Formula & Case & Method & Remark & O-projected weight of the conduction-band edge [%] & Conduction band edge spin splitting (minority minus majority) [eV] \\
\hline
4H-SiC (P63mc) with O on 1.56% of the Si sites (7.6×10²⁰ cm⁻³) & periodic array of neutral dopants, site beside 4 C (hexagonal), at the undoped r2SCAN lattice, site symmetry m, no spin-orbit coupling & LAK on r2SCAN geometries & not checked against measurements; another form is close in energy, and other methods may prefer it & 0.5 & 0.013 \\